Computed values

Nb2MoRh [Fm-3m] by r2SCAN → mean atomic volume 16.3 Å³/atom
CsMgAs [P4/nmm] by r2SCAN → mean atomic volume 31.1 Å³/atom